First-principles data

r2SCAN meta-GGA predicts that YNi2Ga5 (space group Immm) has an elongation of the equilibrium shape of 1.04, a flatness of the equilibrium shape of 1.05, a share of the equilibrium shape on its main form of face of 36 %, a mean surface energy of the equilibrium shape of 1.178 J/m², a formation energy of a 5 nm particle of -0.356 eV per atom and a sphericity of the equilibrium shape of 0.93.